{"formula": "Ac2(CN2)NCl", "sg": "Cmmm", "xc": "DFT (r2SCAN)", "calculated least direct gap [eV]": 2.67, "calculated band gap with spin-orbit coupling [eV]": 1.96}
{"formula": "Ba2PbB6O12", "sg": "R-3c, #167", "xc": "DFT (r2SCAN)", "electron mass (in the ab plane) [m_e]": 1.5, "electron mass (along c) [m_e]": 1.5}